PBE0-D3(BJ)//ωB97X-D3(BJ) (ωB97X-V for some structures) predicts that the gas-phase protolysis Ru(Me-amd)2(CO)2 + (CH3)3CNH2 → Ru((CH3)3CNH)(Me-amd)(CO)2 + HMe-amd (HMe-amd: N,N'-dimethylacetamidine, Me-amd: N,N'-dimethylacetamidinate) (remark: the same calculation in ωB97M-V missed its lab check on transition metals' reaction enthalpies) has a molar reaction enthalpy ΔrH at T = 298 K of 104.5 kJ mol⁻¹.
PBE0-D3(BJ)//ωB97X-D3(BJ) (ωB97X-V for some structures) predicts that the gas-phase protolysis Ru(Me-amd)2(CO)2 + CH3CH(CH3)OH → Ru(CH3CH(CH3)O)(Me-amd)(CO)2 + HMe-amd (HMe-amd: N,N'-dimethylacetamidine, Me-amd: N,N'-dimethylacetamidinate) (remark: the same calculation in ωB97M-V missed its lab check on transition metals' reaction enthalpies) has a molar reaction enthalpy ΔrH at T = 298 K of 108.3 kJ mol⁻¹.
ωB97M-V//ωB97X-D3(BJ) gives the gas-phase abstraction Rh(MeCp)(chd) + Cl → Rh(cyclo[C(CH2)CHCHCHCH])(chd) + HCl (chd: 1,3-cyclohexadiene) (remark: this method missed its lab check on transition metals' reaction enthalpies) a molar reaction enthalpy ΔrH at T = 298 K of -47.2 kJ mol⁻¹, a free enthalpy of reaction ΔrG at 100 °C and 1 bar of -56.1 kJ mol⁻¹, a free enthalpy of reaction ΔrG at 200 °C and 1 bar of -58.7 kJ mol⁻¹, a free enthalpy of reaction ΔrG at 300 °C and 1 bar of -61.4 kJ mol⁻¹ and a free enthalpy of reaction ΔrG at 400 °C and 1 bar of -64.1 kJ mol⁻¹.
ωB97M-V//ωB97X-D3(BJ) predicts that the homogeneous gas reaction In(CH3)3 + O → In(CH2)(CH3)2 + OH (abstraction by O) has a molar reaction enthalpy ΔrH at T = 298 K of -10.9 kJ mol⁻¹, a free enthalpy of reaction ΔrG at 100 °C and 1 bar of -21.8 kJ mol⁻¹, a free enthalpy of reaction ΔrG at 200 °C and 1 bar of -25.4 kJ mol⁻¹, a free enthalpy of reaction ΔrG at 300 °C and 1 bar of -29.1 kJ mol⁻¹ and a free enthalpy of reaction ΔrG at 400 °C and 1 bar of -32.9 kJ mol⁻¹.
CCSD(T)//ωB97X-D3(BJ) gives the gas-phase ligand-exchange reaction NiCl2 + SiH(CH3)3 → NiHCl + SiCl(CH3)3 (remark: not checked against measurements; a large T1 diagnostic) a molar reaction enthalpy ΔrH at T = 298 K of 35.7 kJ mol⁻¹.
PW6B95-D3(BJ)//ωB97X-D3(BJ) predicts that the gas-phase proton-transfer reaction NbClF4 + HCl → NbCl2F3 + HF (remark: the same calculation in ωB97M-V missed its lab check on transition metals' reaction enthalpies) has a molar reaction enthalpy ΔrH at T = 298 K of 24.9 kJ mol⁻¹.
PW6B95-D3(BJ)//ωB97X-D3(BJ) gives the gas-phase proton-transfer reaction W(OH)3Cl2 + H2O → W(OH)4Cl + HCl (remark: the same calculation in ωB97M-V missed its lab check on transition metals' reaction enthalpies; strong spin-orbit coupling is left out) a molar reaction enthalpy ΔrH at T = 298 K of 16.3 kJ mol⁻¹.